DFT results

When the (110) surface of Ti2Fe in I4/mmm (12.5 Å film) is calculated with HSE12 (remark: doubtful: it includes the strain energy of another functional's geometry), the specific surface energy is 2.46 J m-2.

When BaSrZn2O4 in Amm2 is calculated with rigid-ion Morse (force field), the shear modulus (VRH average) is 38.78 GPa, the E_Hill is 101.9 GPa, the highest Γ-point phonon frequency of the simulation cell is 747.3 cm^-1, the VRH Poisson's ratio is 0.313, the polycrystalline longitudinal sound velocity is 4.910 km/s and the polycrystalline shear wave velocity is 2.561 km/s.

We ran DFT-HSE06 on the (10-10) surface of Ni3Au2CuSn6 in P-3m1 (3.5 Å film) and found that its vacuum work function is 4.47 eV.

When a neutral Ni-on-Zn antisite (site 5 of 5) in Y2NiZn7 in P-4m2 (30-atom cell) is calculated with DFT-PBEsol, the density of states N(E) averaged over approximately EF ± 0.4 eV is 0.582 states/eV per atom.

When ordered Ba₂As₀.₅P₀.₅ in P4/mmm, No. 123 is calculated with DFT-PBEsol (remark: without LO-TO splitting), the highest Γ-point phonon frequency is 198 cm^-1.

When the (101) face of Ag₃Cu₂ in P4/nmm, No. 129 (film 11.2 angstroms in thickness) is calculated with EAM (force field), the specific surface energy is 1.24 J m-2.

When the (010) face of PbGe₂F₆ in C2/m, No. 12 (film 13.9 angstroms in thickness) is calculated with DFT-HSE06, the ionization potential is 6.43 eV.

We ran r2SCAN+rVV10 on LaNiSiN in P4/nmm, No. 129 and found that its formation energy per atom is -1.24 eV/atom.